Computed values

| Crystal | Space group | System | Functional | Remark | Result |
|---|---|---|---|---|---|
| ScRhCu2 | P4/mmm, #123 | - | DFT-HSE06 | - | electronic DOS in a window of about ±0.4 eV centered on the Fermi energy 0.164 states/eV per atom |
| Rh2CuAgAl8 | P-1, #2 | neutral O_{i} center, 24-site supercell | DFT-PBEsol | - | electronic DOS in a window of about ±0.4 eV centered on the Fermi energy 0.261 states/eV per atom |
| V4GaC3 | P63/mmc | - | r2SCAN+D3(BJ) | - | electronic DOS in a window of about ±0.4 eV centered on the Fermi energy 0.401 states/eV per atom |
| rock salt ScSe | - | - | DFT (LDA) | - | electronic DOS in a window of about ±0.4 eV centered on the Fermi energy 0.664 states/eV per atom |
| Ru2CoNi2Al5 | P4/mmm, #123 | Fe_{Ru} center, sublattice concentration 1/8 | DFT-r2SCAN | - | electronic DOS in a window of about ±0.4 eV centered on the Fermi energy 0.396 states/eV per atom; electron spin polarization in an energy window around EF -1.85 %; total spin magnetic moment of the cell 5.078 μB; largest single-site spin moment (m_max) 2.685 μB |
| Ta2WSe2Te4 | P3m1, #156 | neutral Ta_{Te} center (site 3 of 4), 36-site supercell | r2SCAN+rVV10 | doubtful: the cells may differ in a second way, such as a distortion that only some of them made, so their differences needn't come from the stated change | electronic DOS in a window of about ±0.4 eV centered on the Fermi energy 0.427 states/eV per atom |
| LaFe2PN | Cmcm, #63 | Se_{P} center, sublattice concentration 1/6 | DFT-PBEsol | doubtful | electronic DOS in a window of about ±0.4 eV centered on the Fermi energy 0.765 states/eV per atom; electron spin polarization in an energy window around EF -0.78 %; largest single-site spin moment (m_max) 1.324 μB |
| YZr5In6 | Immm, #71 | - | optPBE-vdW | - | electronic DOS in a window of about ±0.4 eV centered on the Fermi energy 0.747 states/eV per atom |
| ZrNbSb | Pnma, #62 | neutral V_{Zr} center, 24-site supercell | SOGGA11 | - | electronic DOS in a window of about ±0.4 eV centered on the Fermi energy 0.489 states/eV per atom |
| AuSn4Sb | C2/c, #15 | - | DFT-PBEsol | - | electronic DOS in a window of about ±0.4 eV centered on the Fermi energy 0.488 states/eV per atom |
| Ti2V2GeSi | P4mm, #99 | neutral Vac_{Ge} center, 24-site supercell | DFT-HSE06 | - | electronic DOS in a window of about ±0.4 eV centered on the Fermi energy 0.526 states/eV per atom |
| Cr2Ta2C3 | P-1, #2 | W_{Ta} center, sublattice concentration 1/10 | DFT-r2SCAN | - | electronic DOS in a window of about ±0.4 eV centered on the Fermi energy 0.491 states/eV per atom |